Within r²SCAN, imiterite (Ag2HgS2) (P21/c) is found to have a calculated least direct gap of 0.88 eV. GaAlS3 (#8) (temperature: 300) was studied in r2SCAN+rVV10, where its lattice thermal conductivity in its best direction at 300 K by the Boltzmann equation in r2SCAN equals 22.08 W/(m K), its mean lattice thermal conductivity with one isotope of each element at 300 K by the Boltzmann equation in r2SCAN equals 14.50 W/(m K), its share of the heat-carrying phonons' scattering that is by four-phonon collisions at 300 K by the Boltzmann equation in r2SCAN equals 11.0 %, its free path beyond which half of the heat is carried at 300 K by the Boltzmann equation in r2SCAN equals 83.4 nm, its lattice thermal conductivity along a at 300 K by the Boltzmann equation in r2SCAN equals 11.29 W/(m K) and its lattice thermal conductivity along b at 300 K by the Boltzmann equation in r2SCAN equals 22.08 W/(m K).